Relaxed structures from a DFT study of these cases:
- interstitial P in Ti (P63/mmc)
- a neutral Ti vacancy in Ti (P63/mmc)
- P trapped at a vacancy in Ti (P63/mmc)
- P migration by the interstitial mechanism in Ti (P63/mmc)

They can include metastable forms, forms that only their symmetry keeps from distorting, and reference structures, such as a clean host or a free molecule. Many lattices were held, and may come from another functional. Learned potentials proposed many of the starting structures, and made any amorphous part.

A supercell (1 P and 96 Ti atoms), relaxed in r2SCAN:
97
Lattice="11.7438 0 0 -5.8719 10.1705 0 0 0 13.9178" pbc="T T T"
Ti 2.937 1.853 0.922
Ti -4.544 9.244 0.916
Ti -1.337 9.251 0.924
Ti 1.474 4.271 1.14
Ti 4.398 4.27 1.143
Ti 0.028 6.77 1.141
Ti 2.933 6.779 1.129
Ti 5.84 6.769 1.142
Ti 1.49 9.301 1.139
Ti 4.375 9.299 1.138
Ti 0.01 1.689 1.166
Ti 5.866 1.691 1.163
Ti 8.807 1.703 1.156
Ti -1.476 4.234 1.158
Ti 7.347 4.234 1.157
Ti -2.936 6.793 1.164
P 2.924 0 2.32
Ti 7.365 0.864 3.495
Ti 10.252 0.864 3.496
Ti -0.031 3.401 3.499
Ti 2.937 3.383 3.475
Ti 5.903 3.4 3.498
Ti 8.808 3.387 3.511
Ti -1.474 5.898 3.499
Ti 1.477 5.935 3.482
Ti 4.399 5.938 3.482
Ti 7.347 5.901 3.498
Ti -0.005 8.479 3.475
Ti 2.939 8.466 3.481
Ti 5.884 8.483 3.474
Ti 1.333 0.929 3.727
Ti 4.538 0.92 3.712
Ti -2.928 8.319 3.717
Ti 2.942 1.735 5.842
Ti 8.807 1.676 5.833
Ti 1.465 4.221 5.793
Ti 4.407 4.227 5.793
Ti 7.324 4.25 5.834
Ti -1.452 4.25 5.836
Ti -0.012 6.784 5.792
Ti 2.937 6.781 5.788
Ti 5.886 6.787 5.792
Ti -4.434 9.302 5.842
Ti -1.431 9.305 5.843
Ti 1.461 9.331 5.792
Ti 4.418 9.333 5.793
Ti -0.082 1.743 5.883
Ti 5.949 1.738 5.878
Ti -2.934 6.694 5.882
Ti 1.466 0.849 8.147
Ti 7.351 0.841 8.146
Ti 10.261 0.84 8.145
Ti -0.001 3.407 8.147
Ti 2.936 3.397 8.121
Ti 5.872 3.404 8.144
Ti 8.808 3.39 8.119
Ti -1.455 5.928 8.147
Ti 1.476 5.937 8.104
Ti 4.398 5.938 8.104
Ti 7.329 5.926 8.145
Ti 0.007 8.472 8.118
Ti 2.937 8.467 8.105
Ti 5.869 8.473 8.121
Ti 4.406 0.85 8.152
Ti -2.935 8.475 8.152
Ti -0.007 1.699 10.436
Ti 2.935 1.698 10.407
Ti 5.878 1.7 10.437
Ti 1.455 4.246 10.412
Ti 4.416 4.245 10.41
Ti -2.937 6.775 10.437
Ti 0.001 6.767 10.411
Ti 2.936 6.78 10.439
Ti 5.872 6.766 10.411
Ti -4.406 9.325 10.408
Ti -1.466 9.323 10.407
Ti 1.48 9.332 10.41
Ti 4.391 9.331 10.41
Ti 8.808 1.704 10.452
Ti -1.476 4.234 10.453
Ti 7.347 4.235 10.453
Ti 1.434 0.869 12.715
Ti 4.436 0.868 12.714
Ti 2.935 3.48 12.676
Ti 1.447 5.923 12.723
Ti 4.419 5.922 12.723
Ti -2.936 8.438 12.715
Ti 0.074 8.432 12.676
Ti 5.79 8.428 12.674
Ti 2.931 8.495 12.721
Ti 7.328 0.838 12.764
Ti 10.287 0.838 12.763
Ti 0.013 3.384 12.764
Ti 5.857 3.386 12.763
Ti 8.808 3.39 12.77
Ti -1.466 5.946 12.764
Ti 7.337 5.949 12.765

A supercell (1 P and 96 Ti atoms), relaxed in r2SCAN:
97
Lattice="11.7438 0 0 -5.8719 10.1705 0 0 0 13.9178" pbc="T T T"
Ti 2.974 1.876 0.866
Ti -4.528 9.192 0.901
Ti -1.377 9.253 1.003
Ti 1.476 4.271 1.139
Ti 4.397 4.281 1.14
Ti -2.934 6.757 1.149
Ti 2.926 6.786 1.13
Ti 5.829 6.762 1.145
Ti 4.383 9.302 1.142
Ti 0.054 1.663 1.201
Ti 5.881 1.693 1.155
Ti 8.833 1.7 1.162
Ti -1.459 4.209 1.16
Ti 7.348 4.224 1.158
Ti 0.018 6.771 1.153
Ti 1.481 9.311 1.151
P 2.826 0.096 2.321
Ti 7.373 0.872 3.495
Ti 10.243 0.874 3.509
Ti 2.941 3.344 3.458
Ti -0.039 3.403 3.509
Ti 5.89 3.394 3.499
Ti 8.804 3.395 3.514
Ti -1.473 5.897 3.495
Ti 1.491 5.913 3.487
Ti 4.396 5.926 3.479
Ti 7.343 5.916 3.497
Ti 0.029 8.458 3.501
Ti 2.962 8.463 3.489
Ti 5.897 8.481 3.471
Ti 4.556 0.869 3.688
Ti -2.89 8.344 3.659
Ti 1.296 0.935 3.812
Ti 2.982 1.724 5.842
Ti 8.798 1.677 5.844
Ti 1.473 4.19 5.792
Ti 4.392 4.23 5.793
Ti 7.321 4.25 5.824
Ti -1.458 4.257 5.841
Ti 0 6.759 5.798
Ti 2.934 6.781 5.791
Ti 5.863 6.781 5.795
Ti -4.406 9.256 5.844
Ti 1.478 9.337 5.796
Ti 4.443 9.346 5.795
Ti 5.945 1.721 5.871
Ti -0.11 1.756 5.919
Ti -2.926 6.712 5.862
Ti -1.433 9.29 5.853
Ti 1.487 0.835 8.131
Ti 2.935 3.376 8.128
Ti 5.88 3.398 8.131
Ti 8.812 3.387 8.12
Ti 1.486 5.923 8.105
Ti 4.399 5.931 8.11
Ti 7.338 5.923 8.132
Ti 0.03 8.459 8.114
Ti 2.949 8.464 8.106
Ti 5.872 8.477 8.127
Ti 4.415 0.846 8.159
Ti 7.35 0.834 8.157
Ti 10.256 0.833 8.163
Ti -0.001 3.413 8.158
Ti -1.456 5.93 8.153
Ti -2.931 8.456 8.162
Ti 0.019 1.685 10.433
Ti 2.935 1.681 10.419
Ti 5.884 1.707 10.44
Ti 4.426 4.242 10.4
Ti 1.454 4.253 10.417
Ti -2.938 6.755 10.445
Ti -0.001 6.773 10.417
Ti 2.936 6.781 10.443
Ti 5.881 6.762 10.402
Ti -4.398 9.325 10.412
Ti -1.448 9.31 10.402
Ti 1.474 9.324 10.422
Ti 4.385 9.325 10.426
Ti 8.821 1.702 10.457
Ti -1.467 4.221 10.46
Ti 7.347 4.229 10.451
Ti 1.439 0.846 12.723
Ti 4.464 0.826 12.713
Ti 2.944 3.501 12.656
Ti 1.442 5.93 12.73
Ti 4.419 5.925 12.715
Ti -2.903 8.43 12.712
Ti 0.051 8.44 12.707
Ti 5.792 8.413 12.67
Ti 2.928 8.497 12.733
Ti 7.358 0.845 12.764
Ti 10.311 0.845 12.774
Ti 0.03 3.355 12.774
Ti 5.845 3.382 12.766
Ti 8.803 3.393 12.771
Ti -1.453 5.92 12.766
Ti 7.326 5.945 12.766

A supercell (1 P and 95 Ti atoms), relaxed in r2SCAN:
96
Lattice="11.7438 0 0 -5.8719 10.1705 0 0 0 13.9178" pbc="T T T"
P 0 1.696 1.159
Ti 2.854 1.729 1.157
Ti 5.87 1.707 1.16
Ti 8.883 1.724 1.162
Ti -1.458 4.149 1.159
Ti 1.453 4.15 1.161
Ti 4.396 4.237 1.159
Ti 7.337 4.238 1.16
Ti -2.948 6.775 1.159
Ti -0.002 6.764 1.16
Ti 2.943 6.775 1.16
Ti 5.867 6.785 1.16
Ti -1.484 9.331 1.159
Ti 1.478 9.331 1.159
Ti -4.478 9.376 1.16
Ti 4.469 9.379 1.159
Ti 1.406 0.885 3.424
Ti 10.345 0.883 3.423
Ti 0.002 3.314 3.425
Ti 4.381 0.848 3.461
Ti 7.365 0.846 3.461
Ti 2.985 3.417 3.504
Ti 5.871 3.404 3.485
Ti 8.759 3.418 3.505
Ti -1.454 5.91 3.459
Ti 1.457 5.91 3.46
Ti 4.417 5.924 3.485
Ti 7.328 5.926 3.484
Ti 5.871 8.419 3.504
Ti -2.947 8.494 3.46
Ti 0.003 8.473 3.463
Ti 2.95 8.498 3.459
Ti -0.003 1.694 5.786
Ti 2.927 1.683 5.779
Ti 5.87 1.694 5.78
Ti 8.815 1.683 5.778
Ti -1.455 4.237 5.778
Ti 1.452 4.236 5.779
Ti 4.405 4.239 5.818
Ti 7.333 4.241 5.818
Ti -2.935 6.779 5.779
Ti -0.002 6.784 5.797
Ti 2.933 6.783 5.779
Ti 5.871 6.776 5.818
Ti -4.399 9.335 5.778
Ti -1.465 9.321 5.797
Ti 1.464 9.321 5.797
Ti 4.396 9.336 5.779
Ti 1.483 0.837 8.118
Ti 10.262 0.838 8.118
Ti 4.41 0.855 8.119
Ti 7.337 0.856 8.118
Ti -0.001 3.405 8.118
Ti 2.912 3.373 8.118
Ti 5.872 3.379 8.118
Ti 8.833 3.376 8.119
Ti -1.476 5.929 8.119
Ti 1.48 5.931 8.117
Ti 4.394 5.937 8.118
Ti 7.35 5.938 8.119
Ti -2.939 8.464 8.118
Ti 0.001 8.474 8.118
Ti 2.943 8.466 8.119
Ti 5.872 8.503 8.118
Ti -0.001 1.695 10.449
Ti 4.405 4.24 10.419
Ti 7.334 4.241 10.419
Ti 0 6.784 10.44
Ti 5.871 6.777 10.419
Ti -1.465 9.32 10.44
Ti 1.464 9.322 10.44
Ti 2.926 1.684 10.458
Ti 5.872 1.694 10.458
Ti 8.815 1.683 10.458
Ti -1.454 4.235 10.46
Ti 1.452 4.238 10.455
Ti -2.935 6.779 10.458
Ti 2.933 6.784 10.458
Ti -4.398 9.335 10.457
Ti 4.397 9.337 10.459
Ti 2.984 3.419 12.732
Ti 8.758 3.417 12.733
Ti 5.872 8.419 12.732
Ti 4.382 0.847 12.775
Ti 7.366 0.846 12.777
Ti 1.404 0.882 12.811
Ti 10.344 0.886 12.814
Ti 0.006 3.314 12.812
Ti 5.871 3.404 12.752
Ti -1.453 5.91 12.777
Ti 1.457 5.909 12.777
Ti 4.418 5.925 12.752
Ti 7.328 5.926 12.753
Ti -2.947 8.495 12.777
Ti 0.002 8.473 12.774
Ti 2.95 8.497 12.778
